Calculations on hole-type charge carriers in monoclinic Pt$_2$TeSe$_3$ [C2/m] with HSE06 + spin-orbit coupling yield a thermopower at 600 K for a doping level of 1e+18 cm⁻³ of -84 uV/K, a thermopower at 600 K for a doping level of 1e+19 cm⁻³ of 158 uV/K, a thermopower at 600 K for a doping level of 1e+20 cm⁻³ of 226 uV/K and a thermopower at 600 K for a doping level of 1e+21 cm⁻³ of 50 uV/K.